otherwise clean GaN(11-20), reaction H2O(g) + CH3* → OH* + CH4(g) (exchange with a surface group; the molecule's H atom bonds to the surface group's C atom, and the rest of the molecule stays on the surface) at a surface Ga atom, a neighbouring N is H-terminated, 1.14 nm² supercell by HSE06-D3(BJ)//r2SCAN+rVV10 (remark: not checked against measurements; the saddle covers only part of the step) -> intrinsic activation energy (adsorbed state to transition state) 1.39 eV, relative energy of the TS (separated reactants = 0) -0.13 eV, effective activation barrier E<sub>eff</sub> (maximum height of any state above any preceding state, desorption included) 1.47 eV
non-crystalline SiO<sub>2</sub> with 4.1 surface OH groups per square nanometer, reaction O-H* + BuCCH → O-(BuCCH·H)* (BuCCH = 1-hexyne), supercell area of 1.45 nm² by ωB97M-V//r2SCAN+rVV10 (remark: r2SCAN+rVV10 missed its lab check on barriers; one patch of a glass that a learned potential made; the slab has a lower form) -> barrier height measured from the adsorbed state 1.86 eV, E<sub>TS</sub> − E(separated reactants) 0.89 eV
bare TaC(100), etch step Cl2(g) → 2 Cl (each on 1 Ta) (Cl2 breaking its Cl-Cl bond), 1.29 nm² cell by r2SCAN+rVV10 (remark: not checked against measurements; no saddle was found) -> E<sub>a</sub> from the initial state of the path 0.00 eV
non-crystalline TiO<sub>2</sub> with 4.1 surface OH groups per square nanometer, reaction Hf(NMe2)4 → Hf(NMe2)3* + NMe2* (Hf(NMe2)4 = tetrakis(dimethylamido)hafnium), supercell area of 1.46 nm² by rev-vdW-DF2//r2SCAN+rVV10 (remark: r2SCAN+rVV10 missed its lab check on barriers; one patch of a glass that a learned potential made) -> barrier height measured from the adsorbed state 0.83 eV, E<sub>TS</sub> − E(separated reactants) -1.18 eV
otherwise H-covered Si(001)-2×1, reaction GaCl3(g) → GaCl2* + Cl* (dissociative adsorption; GaCl2 goes to the Ge atom and Cl to the Si atom) at neighbouring atoms of two dimers in one row (bare Si and bare Ge), 2.36 nm² cell by r2SCAN+rVV10 (remark: this method missed its lab check on barriers; a lower path may exist; no saddle was found) -> activation barrier relative to the start of the reaction pathway 0.00 eV
clean Cu(111), reaction MeSO3H → O3SMe* + H* (by O-H scission; MeSO3H = methanesulfonic acid), supercell area of 0.88 nm² by RPBE//r2SCAN+rVV10 (remark: r2SCAN+rVV10 missed its lab check on barriers) -> barrier height measured from the adsorbed state 0.71 eV, E<sub>TS</sub> − E(separated reactants) 0.94 eV
clean Ru(0001), reaction EtI → C2H4* + I* + H* (in which further bonds part too; EtI = iodoethane), supercell area of 1.01 nm² by r2SCAN+rVV10 (remark: this method missed its lab check on barriers; a lower path may exist; a structure isn't fully relaxed; its electronic state is in doubt) -> barrier height measured from the adsorbed state 0.14 eV, E<sub>TS</sub> − E(separated reactants) -1.48 eV
non-crystalline Si<sub>3</sub>N<sub>4</sub> with 4.3 surface NH<sub>2</sub> and 4.3 surface NH per square nanometer, reaction Mo(NtBu)2(NMe2)2 → MoC12H30N4* (in which the surface's N-Si bond parts; Mo(NtBu)2(NMe2)2 = bis(tert-butylimido)bis(dimethylamido)molybdenum), supercell area of 2.33 nm² by r2SCAN+rVV10 (remark: this method missed its lab check on barriers; its edge-sharing tetrahedra may be unusually reactive; one patch of a glass that a learned potential made; the slab has a lower form) -> barrier height measured from the adsorbed state 1.34 eV, E<sub>TS</sub> − E(separated reactants) 0.23 eV
Si(100)(2×1)-H, one H atop each dimer atom, etch step (*Si)2SiF2 + HF(g) + H2O(g) → (*Si)SiF3 + *SiH + H2O(g) (HF breaking the Si-Si back bond, with H2O as the proton's relay; once the site has reacted with 1 HF), cell area 1.18 nm² by rev-vdW-DF2//r2SCAN+rVV10 (remark: r2SCAN+rVV10 missed its lab check on barriers) -> barrier height measured from the adsorbed state 1.25 eV, transition-state energy vs. reactants at infinite separation 0.51 eV, backward barrier from the adsorbed product state 1.70 eV
otherwise clean Ge(001)-2×1, strained by +1.5% in its plane, reaction BH2* → BH* + H* (decomposition of an adsorbed fragment; the group's H moves to a surface Ge atom that is three or more bonds from its site, and its B atom bonds to a surface Ge atom that is bonded to its site) at the two atoms of one dimer (Ge-BH2 and Ge-H), 2.64 nm² cell by HSE06-D3(BJ)//r2SCAN+rVV10 (remark: r2SCAN+rVV10 missed its lab check on barriers; the surface rearranged as it relaxed) -> activation energy E<sub>a</sub> 1.85 eV, reverse activation barrier E<sub>a</sub>(rev) 1.25 eV
bare TiN(100) surface, reaction iPrOH → OiPr* + H* (by O-H scission, with the H going to the surface's N; iPrOH = isopropanol), supercell area of 1.16 nm² by RPBE//r2SCAN+rVV10 (remark: r2SCAN+rVV10 missed its lab check on barriers; its electronic state is in doubt) -> barrier height measured from the adsorbed state 0.49 eV, E<sub>TS</sub> − E(separated reactants) 0.42 eV
otherwise H-covered 4H-SiC(0001), reaction SiH2(g) + CH3* → CH2(SiH3)* (insertion in a surface bond) at a surface Si atom, a neighbouring Si bears H, 0.98 nm² cell by rev-vdW-DF2//r2SCAN+rVV10 (remark: not checked against measurements) -> ΔE‡ (from the adsorbed state) 0.74 eV, reverse activation barrier E<sub>a</sub>(rev) 2.71 eV
a-InGaZnO<sub>4</sub>, surface OH number density = 6.9 per nm², etch step *In + *OH + HF(g) + HF(g) → *In-F + HF(g) + H2O(g) (HF turning OH into H2O, with a second HF as the proton's relay, with its F going to In), cell area 1.16 nm² by r2SCAN+rVV10 (remark: not checked against measurements; a higher saddle may lie on the way; one patch of a glass that a learned potential made; the saddle covers only a later part of the step; the surface is metastable, as it has a lower form) -> E<sub>a</sub> from the initial state of the path 0.06 eV, transition-state energy vs. reactants at infinite separation -1.78 eV, max_(i<j) (E<sub>j</sub> − E<sub>i</sub>) along the reaction path, including desorption 1.43 eV
H-free a-SiO_xC_y with 9 at.% C (cell composition Si<sub>42</sub>C<sub>10</sub>O<sub>64</sub>), reaction Si-O + H2O → Si-OH + H-O of one molecule with one Si-O bond, mean value for 3 representative bonds by PBE0-D3(BJ) on r2SCAN+rVV10 geometries (remark: barely checked against measurements; the glass is a bond-switching model; probably about 0.2 eV too low, to judge by coupled cluster on molecules; at some sites the attacked bond doesn't fully break; at some sites it includes the molecule's move from another atom, where it may react more easily) -> reaction barrier measured from the molecule's most stable state beside the bond 1.56 eV
non-crystalline Al<sub>2</sub>O<sub>3</sub> with 7.2 surface OH groups per square nanometer, reaction C2H6ClOSi* + H* → C2H7ClOSi at a full inhibitor layer of dichlorodimethylsilane (bound by SiMe2Cl2 + H* → SiC2H6Cl* + HCl; 3.6 per nm²), supercell area of 1.11 nm² by HSE06-D3(BJ)//r2SCAN+rVV10 (remark: r2SCAN+rVV10 missed its lab check on layers' densities and losses; one patch of a glass that a learned potential made; the slab has a lower form) -> reaction barrier 0.71 eV, energy of reaction to the adsorbed products 0.64 eV, energy of reaction to the separated products 1.51 eV, byproduct desorption energy, E<sub>des</sub> 0.87 eV
hydroxyl-covered β-Ga<sub>2</sub>O<sub>3</sub>(010) surface bearing 5.8 terminal and 5.8 bridging OH groups nm⁻², reaction O-H* + InCp → O-In* + CpH (first ligand exchange), surface supercell of 1.37 nm² by rev-vdW-DF2//r2SCAN+rVV10 (remark: r2SCAN+rVV10 missed its lab check on barriers) -> ΔE‡ (from the adsorbed state) 0.64 eV, saddle-point energy relative to the separated reactants 0.03 eV, backward barrier from the adsorbed products 0.87 eV, ΔE‡_overall, largest rise from any state to a subsequent one, desorption step included 0.64 eV